Computed values

When HfSn3Si2Ge2O16 (Pmm2) is calculated with DFT (PBE), the orientationally averaged effective hole mass (harmonic average) is 1.502 m_0 and the mixing energy relative to Sn2SiGeO8 and Hf2SiGeO8 in the Immm structure is 5.757 meV/atom.

We ran PBE+D3(BJ) on a sheet of tantalum(IV) telluride (TaTe2) (R-3m) (N = 2 layers) and found that its density of states within about 0.2 eV of the Fermi energy is 0.617 states/eV per atom.

We ran DFT (r2SCAN) on a sheet of Hf2ZrTiS8 and found that its IP is 6.61 eV.

When a sheet of Mo3Se5Te (Cm) (N = 2 layers) is calculated with r²SCAN+D3(BJ), the calculated lowest direct band-gap energy E_dir is 1.253 eV.

We ran WC on a (100) slab of TaWN2 (Pmn21) (9.2 Å thick) (remark: doubtful: it includes the strain energy of another functional's geometry) and found that its surface formation energy is 1.67 J/m2.

When a sheet of WMoS2Se2 (under +2.25% of biaxial strain in its plane) is calculated with DFT (PBEsol), the IP is 5.54 eV.

We ran DFT (PBE) on zircon-type yttrium orthoarsenate and found that its a-axis lattice constant is 7.150 Å, its c lattice constant is 6.360 Å, its crystal density is 4.654 g/cc, its average nearest-neighbor distance is 1.820 Å and its average nearest-neighbor distance around As (CN = 4) is 1.720 Å. In experiments on YAsO4 (I41/amd), a = 7.044, c = 6.248 Å (zircon) and the density is 4.866 g/cm³ (chernovite, single crystal, calculated from X-ray cell).

When a sheet of MoReS4 (Pm) (4 layers) is calculated with DFT (LDA), the WF is 4.68 eV.

When a sheet of Sn2S3Se (Cm) (1 layer) is calculated with PET-MAD-S 1.6+D3(BJ) (machine-learned potential), the cleavage energy Ecl is 0.29 J/m2.

When a sheet of CuCrTe2 (P-4m2) (N = 2 layers) is calculated with rev-vdW-DF2, the WF is 4.74 eV.

When a (010) slab of Pb2Bi2Te5 (Cm) (12.7 Å thick) is calculated with DFT (PBE), the IP is 4.30 eV.

When ilmenite TiFeO3 (R-3) is calculated with DFT (r2SCAN), the density of states within about 0.4 eV of the Fermi energy is 0.324 states/eV per atom, the DOS spin polarization near EF is -95.60 % and the max. atomic spin moment ms is 3.494 μB. In experiments on it, the ordered moment is 4 μB (for Fe, approximate, neutron diffraction).